DFT results

a-Mg-Si-B-Al-O-N (cation ratio Mg:Si:B:Al = 35:30:27:8, N/(N+O) = 0.2) / r2SCAN meta-GGA (remark: a learned potential made the glass) / dielectric constant κ (static) 6.29
a-Si-Al-O-N (cation ratio Si:Al = 51:49, N/(N+O) = 0.46) / r2SCAN meta-GGA (remark: a learned potential made the glass) / dielectric constant κ (static) 8.33